First-principles data

rhombohedral Al1 Bi1 O6 Sc2 (R3, No. 146), R3 order with 38% unlike pairs | MACE-MPA-0+D3(BJ) (machine-learned potential) | energy relative to the R3 order with 100% unlike pairs -14.72 meV/atom
ScGaAl2O6 (R3), R3 order with 38% unlike pairs | PBE (remark: doubtful: it includes the strain energy of another functional's geometry) | energy relative to the R3 order with 100% unlike pairs 0.098 meV/atom